Simulation summary

rev-vdW-DF2 run on substitutional Mg on the Ta site 3.3 Å below the N-terminated ε-TaN(10-11) surface (remark: this method missed its lab check on pure metals) finished: substitution energy of Mg for Ta relative to bulk Mg and bulk Ta = 1.91 eV
r²SCAN run on zinc-blende GaSb in F-43m, Y on Ga's site, neutral, Y relaxed off the site, like an interstitial beside a vacancy finished: 7th shortest Y···Sb contact distance among Sb atoms adjacent to Y or to its initial position = 4.56 angstrom, Y–Sb bond-stretching force constant (7th closest Sb atom among the neighbours of Y and of its original site) = 0.1 eV/Å²
HISS run on monoclinic ZrO2 in P21/c, interstitial O, net spin 0 μB at charge 0 and 1 μB at charge -1 (remark: a lower electronic state was found; one charge is never the lowest (negative U); one vibration describes it poorly; such values missed their lab check) finished: dimensionless Huang–Rhys coupling constant S for the defect relaxing in charge state 0 from its charge -1 geometry = 80, ħω_eff, charge state q = 0, along the 0/-1 configuration coordinate = 42 meV, ħω_eff, charge state q = -1, along the 0/-1 configuration coordinate = 30 meV
r2SCAN-D4//ωB97X-D3(BJ) run on product complex of the gas-phase protolysis Ni(CH2CHCH2)Cp + CH3CH2OH → Ni(CH3CH2O)Cp + CH3CHCH2, spin multiplicity 1 (remark: not checked against measurements) finished: H(298 K) − ΣH(free reactants, 298 K) = -13.0 kJ mol⁻¹
LC-ωPBE-D3(BJ)/SMD//B3LYP-D4 run on formation of Si(OH)4 and ScF(OH)2(H2O) from HF and Si(OH)3(OSc(OH)2(H2O)) in an aqueous medium, undissociated species, c = 1 mol/L, pure H2O as implicit solvent only (remark: checked against only a few measurements; the continuum hydrates HF too weakly) finished: reaction free energy at 25 °C = -49.5 kJ mol⁻¹
r²SCAN run on aluminum antimonide in F-43m, pure shear stress on the (111) plane in the [1-10] direction finished: strain energy at 1.4% shear strain = 0.5 meV atom⁻¹, strain energy at 3.5% shear strain = 3.0 meV atom⁻¹, strain energy at 7% shear strain = 12.0 meV atom⁻¹, strain energy at 10.5% shear strain = 26.6 meV atom⁻¹, strain energy at 14% shear strain = 46.6 meV atom⁻¹, strain energy at 17.5% shear strain = 71.4 meV atom⁻¹
r2SCAN+rVV10 run on GaN(10-10) with each surface Ga terminated by one F and each surface N by one H, etch step *GaF + *NH + HCl(g) → *GaF-Cl + *NH-H (HCl splitting its H-Cl bond over GaF and NH), A_cell = 0.99 nm² (remark: not checked against measurements) finished: energy of adsorption before reaction (negative = favourable) = -0.50 eV, E(product) − E(separated reactants) = 0.87 eV
r2SCAN+rVV10 run on a shorted capacitor of polar (Pca21) HfO2 (001) between Ti-ended TiN(111) electrodes, 8 cation planes thick, rock-salt TiN strained to fit the film, abrupt single-domain model, polarization counted from cubic fluorite, with 1/2 O removed for each outermost cation at its top interface, polarized away from the top interface, planes counted from the interface that the polarization points away from (remark: not checked against measurements) finished: average Bader charge of the cations in cation plane 1 = 1.86 e, average Bader charge of the cations in cation plane 2 = 2.65 e, average Bader charge of the cations in cation plane 3 = 2.66 e, average Bader charge of the cations in cation plane 4 = 2.66 e, average Bader charge of the cations in cation plane 5 = 2.66 e, average Bader charge of the cations in cation plane 6 = 2.65 e